1. tetragonal ordered Cd0.5Zn0.5Te(110) slab (I-42d, No. 122), 8.9 Å slab: PBEsol calculated direct gap Eg,dir 1.631 eV
2. TiMoSi2 (Imm2), (100) surface, 4.6 Å film: PBEsol surface formation energy 2.29 J m⁻²